TASK predicts that a-Al2O3/a-InGaZn4O7 interface with a nearby oxygen vacancy (layer: amorphous Al2O3, distance from interface 2: 2.1 Å, bonded atoms: 3 Al) (remark: one site in one model; a metastable level in HSE06; not converged with the cell's size; the same calculation in HSE06 missed its lab check) has a transition level above valence band of amorphous InGaZn4O7 (+1/0) of 1.57 eV.
LAK on r2SCAN geometries predicts that a Ga atom (bonded to 5 O; 3.30 Å from the defect) at interstitial H (charge +1; as a hydroxyl; nearest metals In at 2.5 Å, Ga at 2.7 Å, In at 2.7 Å, In at 2.8 Å and In at 3.1 Å) in amorphous indium gallium zinc oxide with an atomic ratio of In:Ga:Zn = 2:1:1 (remark: such values missed their lab check; a learned potential made the glass) has a quadrupole coupling C_Q of ⁷¹Ga of 14.0 MHz.
RPBE//rev-vdW-DF2 predicts that CH3CCH2N(CH3)CH3 adsorbed on the Ni/Si termination of NiSi(111) (remark: the same calculation in rev-vdW-DF2 missed its lab check) has a formation energy (against CH4(g), NH3(g) and H2(g)) of 5.31 eV.
HSE06 ΔSCF on r2SCAN geometries gives the C_Al–Ga_Al center in corundum (Al2O3) (charge +1, atom: Ga with 6 O at 1.81 to 2.35 Å, part of the defect) (remark: such values missed their lab check, which had only other elements) a core-level Ga 2p binding-energy shift (relative to Ga on Al's site at charge 0) of 0.38 eV.
PBEsol on r2SCAN+rVV10 geometries predicts that a shorted capacitor of wurtzite Al0.67Sc0.33N (0001) between Ir(110) electrodes (8 cation planes thick, ordered alloy with zigzag chains of the rarer cation, fcc Ir strained to fit the film, abrupt single-domain model) (remark: the same calculation in HSE06 missed its lab check) has an electron barrier (interface that the polarization points away from) of 1.49 eV, an electron barrier (interface that the polarization points toward) of 0.91 eV, a hole barrier (interface that the polarization points away from) of 1.16 eV and a hole barrier (interface that the polarization points toward) of 1.74 eV.
B2GP-PLYP-D3(BJ)//ωB97X-D3(BJ) predicts that the gas-phase dissociation MnF2 → MnF + F (remark: not checked against measurements) has a bond dissociation energy at 0 K of 5.53 eV.
optB88-vdW//rev-vdW-DF2 gives an adlayer of atomic O on Sc/Si-terminated ScSi(010) (axes c < a < b) (1.16 nm² cell) (remark: not checked against measurements; the surface itself rearranges; the program warned about an electronic state) a mean formation energy per adsorbate (14.6 per nm², against O2(g)) of -4.41 eV.
r2SCAN on r2SCAN+rVV10 geometries gives an N atom (bonded to 2 C and Si, and to Hf of the surface) of intact adsorbed SiMe3(NMe2) on clean (-111) face of HfO2 in the monoclinic phase (θ = 0.76 nm⁻²) a Bader charge of N (ground state) of -1.47 e, a Bader charge of N (with the core hole, counting its charge) of -1.30 e and an adsorbate's gain of Bader electrons with the core hole (which overstates the charge transfer) of 0.14.
HSE06+rVV10 on r2SCAN+rVV10 geometries predicts that one hafnium atom on an unsupported, defect-free monolayer of GaSe (remark: not checked against measurements; the highest hop lies on one face, not in the crossing; assumes that the spin changes freely; a lower state that displaces an atom of the sheet isn't counted) has a barrier to pass through the sheet from its deepest site of 2.65 eV.
r2SCAN+rVV10 predicts that the etch step (*Si)3Si• + Cl2(g) → (*Si)3SiCl + Cl(g) (the dangling bond taking Cl from Cl2) on (111)-oriented silicon in which every top surface atom carries one H atom (in-plane cell area of 1.15 nm²) (remark: not checked against measurements; other bonds change too) has a desorption energy of the gaseous product of 1.54 eV.
ωB97M-V//r2SCAN+rVV10 gives the reaction H* + H* → H2(g) (recombinative desorption; both atoms leave one Ge atom) with both atoms from the first of two neighbouring top atoms that aren't dimerised (GeH-H and GeH-H) on H-passivated Ge(001)-(2×1) (surface supercell of 2.56 nm²) (remark: not checked against measurements) a reaction energy (to the separated products) of 1.11 eV and a reaction energy (to the adsorbed products, before desorption) of 1.17 eV.
r2SCAN with a full core hole predicts that an O atom (neighbours Zn at 1.93 Å (which has 4 O), Zn at 2.01 Å (4 O), In at 2.17 Å (5 O), In at 2.43 Å (5 O)) in InGaZnO4 in a low-density amorphous state at 5.53 g/cm³ (melt-quench model no. 1, without defects, 1 eV smearing, energy calibration from the experimental ZnO peak position) (remark: not checked against measurements; a learned potential made the glass) has a peak cross-section of the O K-edge absorption (1st of 2 peaks) of 0.78 Mb and a peak cross-section of the O K-edge absorption (2nd of 2 peaks) of 0.94 Mb.
HSE06 on r2SCAN+rVV10 geometries predicts that an unsupported (010) nanosheet comprising 6 cationic layers of m-Hf0.5Zr0.5O2 (P21/c) (alternating Hf/Zr layers, 2 substitution(s) of 2 F for one O per 27 Å² cell on each side) (remark: not checked against measurements; the k-mesh can miss a band edge) has an ionisation energy (mean of both faces) of 9.98 eV, an electron affinity (mean of both faces) of 4.44 eV and a calculated band gap (counting any surface states) of 5.53 eV.
r2SCAN on r2SCAN+rVV10 geometries predicts that an O atom (bonded to C; O-C 1.14 Å) of intact adsorbed W(CO)6 on clean (100)-oriented TiN surface (θ = 0.86 nm⁻²) has a Bader charge of O (ground state) of -1.13 e.
scalar-relativistic r2SCAN predicts that the Fe + Ge system (two neutral atoms in free space) (most stable electronic state found) has a highest occupied orbital energy (0.25 Å apart) of -5.09 eV, a highest occupied orbital energy (0.3 Å apart) of -4.43 eV, a highest occupied orbital energy (0.35 Å apart) of -4.82 eV, a highest occupied orbital energy (0.4 Å apart) of -5.71 eV, a highest occupied orbital energy (0.45 Å apart) of -5.79 eV and a highest occupied orbital energy (0.5 Å apart) of -5.76 eV.
DLPNO-CCSD(T)/CBS//B3LYP-D4 plus ωB97M-V/SMD solvation gives the cleavage of the Si-N bond in Si(OH)3-NH2 (a Si3N4 model cluster) by aqueous F⁻ (1 M etchant, 3 more waters treated explicitly, associative channel) (remark: this method missed its lab check; ωB97M-V's Si-N barriers are far below those from measured etch rates) a Gibbs energy barrier at 25 °C (largest rise from the reactants or any minimum reached first) of 46.9 kJ/mol and a log10 of the Eyring rate per bond in s⁻¹ (25 °C, 1 mol/L of etchant) of 4.6.
ωB97X-D3(BJ) gives gaseous SiHCl2I (name: dichloroiodosilane) a zero-point energy of 0.369 eV, a lowest harmonic wavenumber of 128 cm-1 and a highest harmonic wavenumber of 2325 cm-1.
r2SCAN ΔSCF on r2SCAN+rVV10 geometries predicts that a Ru atom (in C5H5Ru; bonded to 5 C, and to 2 O of the surface) of the adsorbed product of the step O-H* + RuCp2 → O-Ru(C5H5)* + CpH on hydroxylated α-cristobalite SiO2(101) (single silanols, 4.9 OH/nm²) (θ = 0.61 nm⁻²) (remark: its lab check passed, but had no case like this; its calibration, in a metal, may not carry over; the product may have lower forms; less sure for a transition metal in a compound) has a core-level Ru 3d5/2 binding energy (from the vacuum level of the adsorbate-free surface, calibrated to one measured line) of 286.44 eV.
B3LYP-D4/C-PCM with no outer waters predicts that aqueous [LaF6]³⁻ (octahedral, singlet) has a highest harmonic wavenumber of 347 cm-1.
r2SCAN+rVV10 gives the etch step H(g) → H (on the site's neighbour Si), with the surface's Ge-Si parted (the first reaction of H• near the Si-Si back bond of (*GeF)(*Si)2SiF) on F-terminated Si0.5Ge0.5(100)-(2×1) with one F per dimer atom (at a site with one Si that starts bonded to Si at 2.35, Ge at 2.40, Ge at 2.40 and Ge at 2.40 Å, 1.22 nm² cell) (remark: its k-points omit Γ, so the gap may be too wide; one random arrangement of the alloy) a highest occupied level of the slab (before the step, relative to vacuum) of -7.05 eV and a lowest unoccupied level of the slab (before the step, relative to vacuum) of -5.64 eV.
DFT (PBEsol) predicts that rutile-structured TiO2 with 2 aluminum substituted for titanium and 1 missing oxygen atom per 8 formula units (Cm configuration, lowest in energy of those found, (110) film with in-plane lattice 50% of the way from unstrained to RuO2-matched, axes in the ideal rutile setting, b ≥ a) (remark: the same calculation in PBEsol on the r2SCAN+rVV10 structure missed its lab check) has an optical permittivity along a of 5.57, an optical permittivity along b of 5.57 and an optical permittivity along c of 6.45.
transition-state theory on rev-vdW-DF2//r2SCAN+rVV10 gives Si2Cl6 adsorbed on a full inhibitor layer of (dimethylamino)trimethylsilane (bound by SiMe3(NMe2) → SiC5H14N* + ½ H2; 2.0 per nm²), less one molecule per cell, on bare W(110) slab (1.48 nm² surface unit cell, gas-phase pressure of 10 Pa) (remark: not checked against measurements; its electronic state is in doubt; with estimated vibrations) a log10 of the equilibrium fractional coverage by the intact molecule, ignoring reactions (400 °C) of -7.9.
r2SCAN+rVV10 gives one Ne atom in porous organosilicate glass (SiCOH) with a CH3:Si ratio of 2:3 (Si27C18O45H54 model) (transition state with closest guest–host pair Ne···H at 2.71 Å, in one cell's bottleneck centred 2.69 Å from the nearest atom of the glass without the guest) (remark: the glass is a bond-switching model; a lower path may be missing; the top is approximate, as no saddle converged) a Bader charge of Ne of -0.01 e, a largest displacement of an atom of the glass of 0.06 Å and a strain energy of the glass of 0.00 eV.
r2SCAN meta-GGA gives an O atom (bonded to 1 In, 1 Ga and 1 Zn; 3.91 Å from the defect) at an O vacancy holding two H (charge +2; as one H on metal and a hydroxyl; the missing O was bonded to 1 In, 1 Ga and 1 Zn; nearest metals Ga at 2.1 Å, Zn at 2.5 Å, In at 2.7 Å, Zn at 3.3 Å and Ga at 3.5 Å) in amorphous In-Ga-Zn oxide (In:Ga:Zn = 1:3:6) (remark: such values missed their lab check; a learned potential made the glass) a quadrupole coupling C_Q of ¹⁷O of 6.17 MHz and a field-gradient asymmetry η of 0.36.